Calculations on CaMg5As4 in P-3m1 with r²SCAN+rVV10 yield a formation enthalpy of -0.95 eV atom⁻¹.

Calculations on SrCrMoO7 in C2/m with r2SCAN yield a formation enthalpy of -2.31 eV atom⁻¹.

Calculations on K2LiGaP2 in Ibam with PBE yield a formation enthalpy of -0.56 eV atom⁻¹.

With r²SCAN+rVV10, we obtain for BaBiF6 in R-3 a formation enthalpy of -3.01 eV atom⁻¹.

Calculations on Zr3TaSe6 in P6322 with PBE yield a formation enthalpy of -1.21 eV atom⁻¹.

With r2SCAN, we obtain for UB12 in Fm-3m a formation enthalpy of -0.28 eV atom⁻¹. Measurements on UB12 (Fm-3m) find a formation enthalpy of -103.5 kcal/mol (298 K).

Calculations on Mn2RuPt3Zn2 in P4/mmm with r2SCAN yield a formation enthalpy of -0.49 eV atom⁻¹.

With r²SCAN+rVV10, we obtain for Tl3OBr in Pm-3m a formation enthalpy of -0.51 eV atom⁻¹.

Calculations on K2InH2(BH4) in P21/c with r²SCANh yield a formation enthalpy of -0.34 eV atom⁻¹.

With r2SCAN, we obtain for Zr2NiS in P21/m a formation enthalpy of -1.05 eV atom⁻¹.

With r²SCAN+rVV10, we obtain for Hg2P2Se6 in R-3 a formation enthalpy of -0.18 eV atom⁻¹.

Calculations on MgSn(CO3)2 in R-3 with r2SCAN yield a formation enthalpy of -1.77 eV atom⁻¹.